Computed values

r²SCAN+Gutzwiller gives B2 AlPd (Pm-3m) a Gutzwiller mass enhancement m*/m of 1.00, a T-linear electronic heat capacity coefficient per formula unit within the Gutzwiller approximation (GA) of 1.1 mJ/(mol K²) and a single-component local moment m_rms of the most magnetic site within the Gutzwiller approximation (GA) of 0.57 μ_B. PBEsol+Gutzwiller gives O6Sr3Ti2 (I4/mmm) (bands: pbesol) a Gutzwiller mass enhancement m*/m of 1.05, a T-linear electronic heat capacity coefficient per formula unit within the Gutzwiller approximation (GA) of 6.0 mJ/(mol K²) and a single-component local moment m_rms of the most magnetic site within the Gutzwiller approximation (GA) of 1.26 μ_B.